the aqueous conversion of [AlCl2(OH)(H2O)3] (octahedral, singlet) to [AlCl2(OH)(H2O)] (tetrahedral, singlet), balanced by liquid water
functional: PBE0-D3(BJ)/SMD//B3LYP-D4 with no outer waters
remark: not checked against measurements
standard Gibbs free energy change at 25 °C: -10.9 kJ mol⁻¹

TaC (space group #225), Hᵢ diffusion, ignoring quantum-mechanical tunneling
functional: RPBE + harmonic transition-state theory on rescaled r2SCAN geometries and vibrations
remark: not checked against measurements; most of the impurity would be trapped at vacancies, so a measured diffusivity would be lower
log10 diffusivity (m²/s, T = 100 °C): -10.1
log10 diffusivity (m²/s, T = 400 °C): -8.5
log10 diffusivity (m²/s, T = 800 °C): -7.7
diffusion activation energy Q (from the slope of the Arrhenius plot at 400 °C): 0.28 eV
common logarithm of the diffusion frequency factor D₀ in m²/s at 400 °C: -6.4

amorphous oxide with a metal composition of In:Ga:Zn = 5:1:3, O atom (neighbours In at 2.11 Å (which has 6 O), In at 2.21 Å (6 O), In at 2.37 Å (6 O), In at 2.38 Å (5 O)), no defects, quench #2, broadening = 1 eV, energy calibrated to expt. ZnO peak
functional: r2SCAN with half a core hole
remark: not checked against measurements; a learned potential made the glass
O K-edge XAS peak cross-section (1st of 2 peaks): 1.24 Mb
O K-edge absorption cross section at the 2nd of 2 peaks: 1.05 Mb

hydroxylated m-ZrO₂(-111), bridging OH coverage 4.5 nm⁻², reaction O-H* + HfCp2Me2 → O-Hf(C5H5)Me2* + CpH (HfCp2Me2 = bis(cyclopentadienyl)dimethylhafnium), 1.33 nm² slab cell, gas phase at 10 Pa
functional: transition-state theory on r2SCAN+rVV10
remark: this method missed its lab check on sticking probabilities; a lower path may exist; includes a rearrangement of the surface; with estimated vibrations
log10(A / s⁻¹) for the reaction from the adsorbed state at 250 °C: 12.0
lg(k/s⁻¹) for the reaction starting from the adsorbed state, 250 °C: 5.6